Simulation summary

Task: estimate the HSE06-D3(BJ) on r2SCAN+rVV10 geometries result for one CH4 molecule on free-standing monolayer h-BN with a triangular nine-atom hole (six B and three N) whose 9 rim atoms each carry one H (remark: r2SCAN+rVV10 missed its lab check on the few such cases measured).
Answer: adsorption energy (in its physisorption well, negative if bound) -0.182 eV

Q: What does BEEF-vdW on rescaled rev-vdW-DF2 geometries give for atomic N on the stepped Mo(321) surface (1.8 N atoms/nm², most stable site) (remark: the same calculation in rev-vdW-DF2 missed its lab check on pure metals)?
A: The adsorption energy (N taken from gaseous NH3 minus 3/2 H2, negative if exothermic) is -0.59 eV.